{"compound": "Cd5PbSTe5", "space_group": "R3, No. 146", "method": "PBE0", "remark": "doubtful: it includes the strain energy of another functional's geometry", "formation energy referenced to the R3 phases of PbCd5S6 and PbCd5Te6 [meV per atom]": 17.26}
{"compound": "Cd5PbS3Te3", "space_group": "P1, No. 1", "method": "PBE0", "remark": "doubtful: it includes the strain energy of another functional's geometry", "formation energy referenced to the R3 phases of PbCd5S6 and PbCd5Te6 [meV per atom]": -1.171}